DFT results

formula; symmetry; functional; calculated band gap [eV]
HfZr3N4; Cmmm; DFT (PBE); 0.00